Calculated properties

- gas-phase reaction InCl(NH2)2 → In(NH2)2 + Cl: a collision-limit estimate on ωB97M(2)//PBE0-D3(BJ) (remark: not checked against measurements) log10 of an upper bound on the high-pressure rate constant in s⁻¹ at 200 °C -27.0, log10 of an upper bound on the high-pressure rate constant in s⁻¹ at 300 °C -19.4, log10 of an upper bound on the high-pressure rate constant in s⁻¹ at 400 °C -14.0
- gas-phase reaction Sc(NCO)3 → Sc(NCO)2 + NCO: a collision-limit estimate on ωB97M(2)//PBE0-D3(BJ) (remark: not checked against measurements) log10 of an upper bound on the high-pressure rate constant in s⁻¹ at 200 °C -37.4, log10 of an upper bound on the high-pressure rate constant in s⁻¹ at 300 °C -27.6, log10 of an upper bound on the high-pressure rate constant in s⁻¹ at 400 °C -20.7